First-principles data

Within HSE06+BSE, rhombohedral BTO (space group R3m) ((0001) biaxial strain, ε = +1.6%) is found to have a binding energy of the first direct exciton of 0.636 eV, an energy of the first bright exciton of 3.911 eV and a RI at 589 nm (incl. excitons) of 2.359. Experiment gives unstrained BaTiO3 (perovskite) a refractive index of 2.4 (single crystal, n0).
TlLiMg3O4 (space group Cm) was studied in HSE06+BSE, where its binding energy of the first direct exciton equals 0.397 eV, its energy of the first bright exciton equals 3.469 eV and its RI at 589 nm (incl. excitons) equals 2.252.
potassium tetrafluorozincate (K$_{2}$ZnF$_{4}$) (space group I4/mmm) was studied in HSE06+BSE, where its binding energy of the first direct exciton equals 2.038 eV, its energy of the first bright exciton equals 6.667 eV and its RI at 589 nm (incl. excitons) equals 1.518.
Within HSE06+BSE, RbLiGeF$_{6}$ (space group P312) (sheared by +3.6% between the [0001] and [1-100] axes) is found to have a binding energy of the first direct exciton of 3.099 eV, an energy of the first bright exciton of 6.539 eV and a RI at 589 nm (incl. excitons) of 1.439.
Within HSE06+BSE, zircon-type lutetium orthovanadate (space group I4$_{1}$/amd) (+2% [110] uniaxial strain) (remark: doubtful) is found to have a binding energy of the first direct exciton of 1.049 eV and a RI at 589 nm (incl. excitons) of 2.194.
scandium aluminate (ScAlO$_{3}$) (space group R-3) was studied in HSE06+BSE, where its binding energy of the first direct exciton equals 0.946 eV, its energy of the first bright exciton equals 5.509 eV and its RI at 589 nm (incl. excitons) equals 2.039.
Within HSE06+BSE, magnesium metagermanate (MgGeO$_{3}$) (space group P2$_{1}$/m) ((001) biaxial strain, ε = +1.2%) is found to have a binding energy of the first direct exciton of 0.866 eV, an energy of the first bright exciton of 4.413 eV and a RI at 589 nm (incl. excitons) of 1.754. Experimentally, unstrained MgGeO3 (phase not stated) has a refractive index of 1.741 (at 589 nm, least principal value).
CaGeF6 (space group Fm-3m) was studied in HSE06+BSE, where its binding energy of the first direct exciton equals 3.168 eV, its energy of the first bright exciton equals 6.581 eV and its RI at 589 nm (incl. excitons) equals 1.435.